HSE06 (partly with r2SCAN force constants) + T-matrix and Boltzmann transport predicts that the La_Zn defect in rhombohedral ZnInGaO4 (zinc indium gallium oxide) (R3m, No. 160) (modeled as ordered, q = +1 defects at 1E20/cm³, no phonon scattering by electrons or holes) (remark: the same calculation in r2SCAN missed its lab check on dopants that give free carriers; the real, disordered material conducts heat much less well) has an average phonon-defect relaxation rate 1/τ at 1.5 THz, mass mismatch only of 0.96 ns⁻¹.
HSE06 (partly with r2SCAN force constants) + T-matrix and Boltzmann transport gives Mn on Hf's site in monoclinic HfO2 (P21/c) (charge -2, 5 unpaired electrons, no free-carrier scattering, 1e20 defects/cm³) (remark: the same calculation in r2SCAN missed its lab check on dopants that give free carriers; leaves out scattering by the defect's spin or reorientation; the host's anharmonic force constants fit less well than usual) an average phonon-defect relaxation rate 1/τ at 1.5 THz, mass mismatch only of 0.50 ns⁻¹, an average phonon-defect relaxation rate 1/τ at 2 THz, mass mismatch only of 1.6 ns⁻¹, an average phonon-defect relaxation rate 1/τ at 3 THz, mass mismatch only of 9.9 ns⁻¹, an average phonon-defect relaxation rate 1/τ at 4 THz, mass mismatch only of 33 ns⁻¹, an average phonon-defect relaxation rate 1/τ at 6 THz, mass mismatch only of 47 ns⁻¹ and an average phonon-defect relaxation rate 1/τ at 8 THz, mass mismatch only of 31 ns⁻¹.
HSE06 (partly with r2SCAN force constants) + T-matrix and Boltzmann transport gives the Ag_Zn defect in wurtzite ZnO (P63mc, No. 186) (q = -1, defect density 1×10²⁰ cm⁻³, without phonon-carrier scattering) (remark: the same calculation in r2SCAN missed its lab check on dopants that give free carriers) an average phonon-defect relaxation rate 1/τ at 1.5 THz, mass mismatch only of 0.47 ns⁻¹, an average phonon-defect relaxation rate 1/τ at 2 THz, mass mismatch only of 2.1 ns⁻¹, an average phonon-defect relaxation rate 1/τ at 3 THz, mass mismatch only of 22 ns⁻¹ and an average phonon-defect relaxation rate 1/τ at 4 THz, mass mismatch only of 15 ns⁻¹.
r2SCAN + T-matrix and Boltzmann transport gives Mn on Ga's site in beta-Ga2O3 (C2/m) (octahedral Ga site, neutral, 4 unpaired electrons, 1e20 defects/cm³) (remark: this method missed its lab check; leaves out scattering by the defect's spin or reorientation) an average phonon-defect relaxation rate 1/τ at 1.5 THz, mass mismatch only of 0.019 ns⁻¹, an average phonon-defect relaxation rate 1/τ at 2 THz, mass mismatch only of 0.069 ns⁻¹, an average phonon-defect relaxation rate 1/τ at 3 THz, mass mismatch only of 0.34 ns⁻¹, an average phonon-defect relaxation rate 1/τ at 4 THz, mass mismatch only of 2.7 ns⁻¹ and an average phonon-defect relaxation rate 1/τ at 6 THz, mass mismatch only of 5.3 ns⁻¹.